* W$_{3}$GeSi$_{5}$ in #107: r2SCAN meta-GGA cell volume per atom 13.7 Å3/atom
* TiMnSb in #129: GAM cell volume per atom 17.0 Å3/atom
* Rb$_{3}$LiAg$_{2}$Bi$_{2}$ in #6: HSE06 hybrid DFT cell volume per atom 37.4 Å3/atom
* GdCoC$_{2}$ in #9: DFT (PBEsol) cell volume per atom 11.9 Å3/atom
* Sr$_{3}$In$_{4}$Ge$_{2}$ in #12: DFT (PBEsol) cell volume per atom 27.5 Å3/atom
* Sc$_{2}$Mn$_{2}$PbSi in #74: MACE-MPA-0 (machine-learned potential) cell volume per atom 18.9 Å3/atom
* TiW$_{3}$O$_{8}$ in #3: CHGNet 0.3.0 (machine-learned potential) (remark: doubtful: it relaxed to a cell whose proportions differ from the given one's by over 8%) cell volume per atom 11.9 Å3/atom
* Nb$_{2}$MoTe$_{6}$ in #12: rev-vdW-DF2 cell volume per atom 26.5 Å3/atom
* B$_{4}$AsP$_{3}$ in #215: MACE-MPA-0 (machine-learned potential) cell volume per atom 12.2 Å3/atom
* LaSc2Al3 in P4/mmm: r2SCAN meta-GGA cell volume per atom 21.9 Å3/atom
* TeSe2 in R-3m: SevenNet-0+D3(BJ) (machine-learned potential) (remark: doubtful: it relaxed to a cell whose proportions differ from the given one's by over 8%) cell volume per atom 26.4 Å3/atom
* CrWB$_{8}$ in #47: OFR2 cell volume per atom 8.0 Å3/atom
* HfMoO$_{5}$ in #6: PET-MAD-S 1.6 (machine-learned potential) cell volume per atom 13.1 Å3/atom
* GaGeSe in #166: HSE06+D3 cell volume per atom 24.5 Å3/atom
* Ca$_{5}$Ir$_{3}$S$_{12}$ in #189: HSE06 hybrid DFT cell volume per atom 20.1 Å3/atom
* MgPt$_{3}$O$_{8}$ in #166: rVV10 cell volume per atom 12.2 Å3/atom